- tetragonal AlFe₄Pt₅ (P4/mmm, #123): r2SCAN Fe-site μ_spin magnitude (incl. SOC) 3.30 Bohr magnetons, net spin magnetisation including spin-orbit coupling 14.36 μB per formula unit